{"formula": "clean (110) surface of tungsten", "case": "surface W atom (bonded to 10 W, and to C of the adsorbate; 0.1 Å above the adsorbate-free surface's top heavy atom; one of 2 alike) beside intact adsorbed CoCp(CO)2, adsorption density 0.88 nm⁻²", "xc": "PBEsol ΔSCF on r2SCAN+rVV10 geometries", "remark": "its lab check passed, but had no case like this; at best metastable, as a reacted form is lower", "BE(W 4f7/2) relative to the Fermi edge with single-line experimental calibration [eV]": 31.38, "ΔBE(W 4f7/2) vs. the substrate peak [eV]": -0.02}